First-principles data

Q: What does RPBE//rev-vdW-DF2 give for atomic H adsorbed on Co/Si-terminated CoSi(100) precovered with 5.1 P per nm² (1.56 nm² cell) (remark: the same calculation in rev-vdW-DF2 missed its lab check on clean surfaces; the clean surface's cell may differ in width)?
A: The change in adsorption energy from the clean surface (positive if weaker) is 0.05 eV.

Task: estimate the RPBE//rev-vdW-DF2 result for MoCp2Cl2 adsorbed on Mo(110) precovered with 11.4 O per nm² (1.75 nm² cell) (remark: the same calculation in rev-vdW-DF2 missed its lab check on clean surfaces; an adsorbed state may be short-lived; it may split as it lands; the layer has a lower arrangement that the search missed; it binds differently on the clean surface).
Answer: change in adsorption energy from the clean surface (positive if weaker) 0.01 eV

Task: estimate the RPBE//rev-vdW-DF2 result for H2 adsorbed on Ir(111) precovered with 7.8 Cl per nm² (1.03 nm² cell) (remark: the same calculation in rev-vdW-DF2 missed its lab check on clean surfaces; the search may have missed a lower arrangement of the layer; it binds differently on the clean surface).
Answer: change in adsorption energy from the clean surface (positive if weaker) 0.05 eV

Task: estimate the optB88-vdW//rev-vdW-DF2 result for SiH3N(CH3)2 adsorbed on Si-terminated tetragonal MoSi2(112) precovered with 3.6 (Cp) per nm² (1.65 nm² cell) (remark: the same calculation in rev-vdW-DF2 missed its lab check on clean surfaces; the search may have missed a lower arrangement of the layer; the clean surface's cell may differ in width; it binds differently on the clean surface).
Answer: change in adsorption energy from the clean surface (positive if weaker) 0.76 eV

Q: What does optB88-vdW//rev-vdW-DF2 give for Ru(dmpd) adsorbed on Ru(10-15) precovered with 13.3 O per nm² (1.35 nm² cell, dmpd: 2,4-dimethylpentadienyl) (remark: the same calculation in rev-vdW-DF2 missed its lab check on clean surfaces; the search may have missed a lower arrangement of the layer; it binds differently on the clean surface)?
A: The change in adsorption energy from the clean surface (positive if weaker) is 1.69 eV.

Task: estimate the r2SCAN+rVV10//rev-vdW-DF2 result for H2 adsorbed on Al/Co-terminated CoAl(110) precovered with 14.3 Al per nm² (0.91 nm² cell) (remark: the same calculation in rev-vdW-DF2 missed its lab check on clean surfaces; an adsorbed state may be short-lived; it may split as it lands; the slab's lower magnetic state isn't used).
Answer: change in adsorption energy from the clean surface (positive if weaker) -0.01 eV

Q: What does rev-vdW-DF2 give for TaBr$_{5}$(ads) on TaSi$_{2}$(10$\bar{1}$2) (Si-term., 3.9 N(CH$_{3}$)$_{2}$/nm² preadsorbed) (1.53 nm² cell) (remark: this method missed its lab check on clean surfaces; it may split as it lands; an adsorbed state may be short-lived; it binds differently on the clean surface)?
A: The change in adsorption energy from the clean surface (positive if weaker) is 1.46 eV.

Task: estimate the optB88-vdW//rev-vdW-DF2 result for WOF4 adsorbed on Si-terminated tetragonal WSi2(112) precovered with 14.5 F per nm² (1.24 nm² cell) (remark: the same calculation in rev-vdW-DF2 missed its lab check on clean surfaces; the surface itself rearranges; the layer has a lower arrangement that the search missed; may include a further rebuilding of the surface; it binds differently on the clean surface).
Answer: change in adsorption energy from the clean surface (positive if weaker) 0.03 eV

Q: What does optB88-vdW//rev-vdW-DF2 give for Al(CH$_{3}$)$_{2}$ on the Al-terminated (100) surface of RuAl precovered with 13.0 F/nm² (1.07 nm² cell) (remark: the same calculation in rev-vdW-DF2 missed its lab check on clean surfaces; the surface itself rearranges; it binds differently on the clean surface)?
A: The change in adsorption energy from the clean surface (positive if weaker) is -2.02 eV.

Q: What does rev-vdW-DF2 give for H$_{2}$/PtSi(011) (b < a < c setting, Si-terminated) with 5.1 H/nm² preadsorbed (1.58 nm² cell) (remark: this method missed its lab check on clean surfaces; an adsorbed state may be short-lived)?
A: The change in adsorption energy from the clean surface (positive if weaker) is -0.01 eV.

Q: What does optB88-vdW//rev-vdW-DF2 give for N$_{2}$(ads) on Rh(111) at a preadsorbed hfac coverage of 1.3 nm⁻² (1.57 nm² cell, hfac: hexafluoroacetylacetonate) (remark: the same calculation in rev-vdW-DF2 missed its lab check on clean surfaces; the clean surface's cell may differ in width)?
A: The change in adsorption energy from the clean surface (positive if weaker) is -0.09 eV.

Q: What does r2SCAN+rVV10//rev-vdW-DF2 give for SiH2I adsorbed on Ni/Si-terminated NiSi(111) precovered with 1.9 Me-amd per nm² (1.54 nm² cell, Me-amd: N,N'-dimethylacetamidinate) (remark: the same calculation in rev-vdW-DF2 missed its lab check on clean surfaces; the layer rearranges into a higher form than its reference, and a lower one may exist; the search may have missed a lower arrangement of the layer; the clean surface's cell may differ in width)?
A: The change in adsorption energy from the clean surface (positive if weaker) is -0.03 eV.

Q: What does optB88-vdW//rev-vdW-DF2 give for H$_{2}$ adsorbed on the Ru/Si-terminated (110) facet of RuSi with CsCl-type structure at an H precoverage of 14.4 per nm² (0.97 nm² cell) (remark: the same calculation in rev-vdW-DF2 missed its lab check on clean surfaces; it binds differently on the clean surface)?
A: The change in adsorption energy from the clean surface (positive if weaker) is 0.18 eV.

Q: What does rev-vdW-DF2 give for Al(CH$_{3}$)$_{2}$Cl* on Al/Sc-terminated Al$_{3}$Sc(111) bearing 2.5 pre-adsorbed N,N′-dimethylacetamidinate (Me-amd) ligands per nm² (2.03 nm² cell, Me-amd: N,N'-dimethylacetamidinate) (remark: this method missed its lab check on clean surfaces; an adsorbed state may be short-lived; the clean surface's cell may differ in width; it binds differently on the clean surface)?
A: The change in adsorption energy from the clean surface (positive if weaker) is 0.24 eV.